DFT results

Mg2In2Bi3 (P-1)
functional: r²SCAN+rVV10
band centre from the Fermi level (filled shells, Bi 6p): -2.59 eV

Co₂MnNb₄Se₁₂ (C2/m, monoclinic)
functional: r²SCAN+rVV10
band centre from the Fermi level (filled shells, Se 4p): -3.36 eV

ScZrAs₂ (P4/mmm, tetragonal)
functional: r2SCAN
band centre from the Fermi level (filled shells, As 4p): -3.65 eV

La₂Mn₂C₃ (C2/m, monoclinic)
functional: r2SCAN
band centre from the Fermi level (filled shells, C 2p): -3.41 eV

Ce3Cd2As6 (P-1)
functional: r2SCAN
band centre from the Fermi level (filled shells, As 4s): -10.67 eV
electrons per atom (filled shells, As 4p): 3.7
band centre from the Fermi level (filled shells, As 4p): -2.69 eV

ordered YTe₀.₂Se₀.₈ (C2/m, monoclinic)
functional: r²SCAN+rVV10
band centre from the Fermi level (filled shells, Se 4p): -5.32 eV

La6SbAs3Te2 (C2/m)
functional: r²SCAN+rVV10
band centre from the Fermi level (filled shells, Te 5s): -11.89 eV
electrons per atom (filled shells, Te 5p): 4.4
band centre from the Fermi level (filled shells, Te 5p): -3.62 eV

ZnMnHfS₄ (Imma, orthorhombic)
functional: r2SCAN
band centre from the Fermi level (filled shells, S 3p): -3.54 eV

Ba2InSbAs (P21/m)
functional: r²SCAN+rVV10
band centre from the Fermi level (filled shells, Sb 5s): -8.91 eV
electrons per atom (filled shells, Sb 5p): 4.2
band centre from the Fermi level (filled shells, Sb 5p): -1.91 eV
electrons per atom (filled shells, As 4s): 1.7
band centre from the Fermi level (filled shells, As 4s): -9.89 eV
electrons per atom (filled shells, As 4p): 4.6

La₆Sb₂As₃Se (C2/m, monoclinic)
functional: r²SCAN+rVV10
band centre from the Fermi level (filled shells, Se 4p): -3.86 eV

CsNiPaTe₃ (P2₁/m, monoclinic)
functional: r²SCAN+rVV10
band centre from the Fermi level (filled shells, Pa 5f): -1.65 eV
electrons per atom (filled shells, Te 5s): 1.7
band centre from the Fermi level (filled shells, Te 5s): -11.47 eV
electrons per atom (filled shells, Te 5p): 4.4
band centre from the Fermi level (filled shells, Te 5p): -3.07 eV

BiPt4Te8 (R-3m)
functional: r²SCAN+rVV10
band centre from the Fermi level (filled shells, Te 5s): -11.95 eV
electrons per atom (filled shells, Te 5p): 4.1
band centre from the Fermi level (filled shells, Te 5p): -3.68 eV

YZr₂As₃ (Immm, orthorhombic)
functional: r2SCAN
band centre from the Fermi level (filled shells, As 4p): -3.71 eV

LaMg₈Sb₆ (R3̄, rhombohedral)
functional: r²SCAN+rVV10
band centre from the Fermi level (filled shells, Sb 5p): -3.25 eV

Pt₄GaBi₅ (C2/m, monoclinic)
functional: r2SCAN
band centre from the Fermi level (filled shells, Bi 6s): -10.92 eV
electrons per atom (filled shells, Bi 6p): 3.0
band centre from the Fermi level (filled shells, Bi 6p): -3.09 eV

GaTi4S8 (F-43m)
functional: r2SCAN
band centre from the Fermi level (filled shells, S 3p): -3.80 eV

Ba₂SiAs₃ (Cmce, orthorhombic)
functional: r²SCAN+rVV10
band centre from the Fermi level (filled shells, As 4p): -1.63 eV

PuFe₂GeC (Cmcm, orthorhombic)
functional: r2SCAN
band centre from the Fermi level (filled shells, Ge 4s): -9.49 eV
electrons per atom (filled shells, Ge 4p): 3.0
band centre from the Fermi level (filled shells, Ge 4p): -3.61 eV
electrons per atom (filled shells, C 2p): 3.1
band centre from the Fermi level (filled shells, C 2p): -3.36 eV

BaScTe₃ (Pnma, orthorhombic)
functional: r²SCAN+rVV10
band centre from the Fermi level (filled shells, Te 5p): -1.67 eV

LaTe (P6₃/mmc, hexagonal)
functional: r²SCAN+rVV10
band centre from the Fermi level (filled shells, Te 5p): -3.85 eV

CaLaPd₂P₂ (P6₃/mmc, hexagonal)
functional: r2SCAN
band centre from the Fermi level (filled shells, P 3p): -2.99 eV

spinel Yb₂MnSe₄
functional: r²SCAN+rVV10
band centre from the Fermi level (filled shells, Se 4p): -2.02 eV

Cu₂InTe₃ (Imm2, orthorhombic)
functional: r²SCAN+rVV10
band centre from the Fermi level (filled shells, Te 5s): -11.36 eV
electrons per atom (filled shells, Te 5p): 4.5
band centre from the Fermi level (filled shells, Te 5p): -2.90 eV

LaRhBi₂ (I4/mmm, tetragonal)
functional: r²SCAN+rVV10
band centre from the Fermi level (filled shells, Bi 6s): -11.12 eV
electrons per atom (filled shells, Bi 6p): 3.3
band centre from the Fermi level (filled shells, Bi 6p): -2.87 eV